Calculated properties

## TlMg$_5$Ag$_4$ (P4/mmm, No. 123)
SCAN+rVV10 results
atomic volume: 18.4 Å^3/atom

## Sn$_4$SiGe$_3$ (Pmm2, No. 25)
PET-MAD-S 1.6 (machine-learned potential) results
atomic volume: 28.4 Å^3/atom